Calculated properties

tetragonal Ag3TaSe4 (#121)
functional: r2SCAN+rVV10
magnetic moment: 0.00 Bohr magnetons per atom

BaBeHF3 (Pnma)
functional: G₀W₀@r2SCAN (with r2SCAN's spin-orbit coupling added)
minimum vertical band gap from one-shot GW with spin-orbit coupling: 9.72 eV
theoretical minimum direct gap minus fundamental gap from G0W0 with spin-orbit coupling: 0.06 eV

ScNb11N20 (Pm), interstitial H
functional: DFT (r2SCAN)
remark: in a cell of 32 atoms
binding energy of an extra hydrogen atom to the host lattice: 1.74 eV
excess volume of the cell with one added H atom over the pristine cell: 0.7 Å^3

monoclinic Ir5Ge (#12)
functional: DFT (r2SCAN)
cell volume per atom: 14.2 Å3/atom